Calculated properties

We ran r2SCAN+U+rVV10 on AlCoO3 (#148) and found that its net magnetic moment is 0.0 μB/atom.
We ran r2SCAN+rVV10 on Bi8Te9 (R-3m) and found that its density is 7.88 g/cm³, its energy above competing phases is 1 meV/atom, its cohesive energy is 2.76 eV/atom and its states at Fermi level is 0.01 per eV per atom.
When Pt2Pd2Ni4Zn3CdO16 (#5) is calculated with r2SCAN+U (remark: without scattering by spins), the lattice thermal conductivity along a at 300 K by the Boltzmann equation in r2SCAN+U is 16.68 W/(m K), the lattice thermal conductivity along b at 300 K by the Boltzmann equation in r2SCAN+U is 17.30 W/(m K), the lattice thermal conductivity along c at 300 K by the Boltzmann equation in r2SCAN+U is 16.90 W/(m K), the lattice thermal conductivity in its best direction at 300 K by the Boltzmann equation in r2SCAN+U is 17.50 W/(m K) and the mean lattice thermal conductivity with one isotope of each element at 300 K by the Boltzmann equation in r2SCAN+U is 17.22 W/(m K).
When Ca2RuC18H18Br6 (#147) is calculated with r2SCAN+rVV10, the volume is 12 Å³/atom.
When Os3ReBaSi4 (#6) is calculated with DFT-r2SCAN, the shear modulus is 74 GPa and the Young's modulus is 195 GPa.
We ran DFT-HSE06 on Ga6Mg5O14 (#51) and found that its computed band gap is 3.9 eV.
We ran DFT-r2SCAN on the (1 0 1) CuRbGeS3 surface (#103) and found that its surface energy is 0.3 J/m2.
When the (1 0 4) Cd2Au2Cs surface (#139) is calculated with r2SCAN+rVV10, the surface energy is 0.6 J/m2.
We ran strained cells' stresses (r2SCAN+rVV10) on GaInTe2 (#8) and found that its longitudinal modulus, as AMSET was given it is 40 GPa.
We ran DFT-r2SCAN on defect pyrochlore TaKO3 and found that its static dielectric constant is 62. When TaKO3 (cubic perovskite, Pm-3m) is measured, the static permittivity is 242 (298 K).
We ran SCAN on ZrPb6O8 (#14) and found that its net magnetic moment is 0.0 μB/atom.
When the (0001) Cu2BN surface (#160) is calculated with DFT-r2SCAN, the surface energy is 0.1 J/m2.
We ran DFT-r2SCAN on Nb15Si4N21 (#187) (remark: the magnetic order is undecided) and found that its largest atomic moment is 0.12 μB, its magnetisation is 0.04 T and its size of the spin polarisation at Fermi level is 19 %.
We ran DFT-r2SCAN on LaSr3Ge4O12 (#229) and found that its contrast of the reflectance between polarisations at 633 nm is 0 points, its mean ε2 of the transitions between bands from 800 to 2500 nm is 0.0, its mean absorption of a small sphere in water from 700 to 1350 nm is 35.8 μm² per μm³ and its mean absorption of a small sphere in water from 400 to 700 nm is 1.3 μm² per μm³.
When ScTlO3 (#161) is calculated with DD-r2SCANH with spin-orbit coupling, the computed band gap is 2.9 eV.
We ran DFT-r2SCAN on Na3LiMg4Al2P6O24 (#9) and found that its net magnetic moment is 0.0 μB/atom.